Simulation summary

1. Pd$_{6}$AuCu in P4/mmm, no. 123, +2.4% [001] uniaxial strain: r2SCAN meta-GGA calculated band gap 0.00 eV
2. Ru$_{3}$Pt$_{2}$NiAl$_{2}$ in P4/mmm, no. 123: HSE06 hybrid DFT calculated band gap 0.00 eV
3. C$_{2}$H$_{6}$Hg in P2$_{1}$/c, no. 14, constrained to the C$_{2}$H$_{6}$Zn lattice: DD-RSH-CAM calculated band gap 6.59 eV
4. B$_{5}$P$_{2}$Bi$_{2}$Sb in R3m, no. 160, -1.2% (11-20) biaxial strain: r2SCAN meta-GGA (remark: doubtful: the gap is so narrow that the bands may be crossed or inverted) calculated band gap 0.11 eV